[PBEsol (partly with r2SCAN force constants) + T-matrix and Boltzmann transport] zincblende silicon carbide, zirconium substitutional on carbon, 1E20 defects/cm3 of charge +2, Zr shifted off its lattice site (interstitial-like, adjacent vacancy), phonon scattering by carriers not included (remark: the same calculation in r2SCAN missed its lab check on dopants that give free carriers; from a small supercell, whose images affect the defect strongly): mean phonon-defect scattering rate τ⁻¹ at 2 THz from the mass perturbation VM alone = 0.75 ns⁻¹, mean phonon-defect scattering rate τ⁻¹ at 3 THz from the mass perturbation VM alone = 5.6 ns⁻¹, mean phonon-defect scattering rate τ⁻¹ at 4 THz from the mass perturbation VM alone = 35 ns⁻¹, mean phonon-defect scattering rate τ⁻¹ at 6 THz from the mass perturbation VM alone = 290 ns⁻¹, mean phonon-defect scattering rate τ⁻¹ at 8 THz from the mass perturbation VM alone = 84 ns⁻¹, mean phonon-defect scattering rate τ⁻¹ at 12 THz from the mass perturbation VM alone = 77 ns⁻¹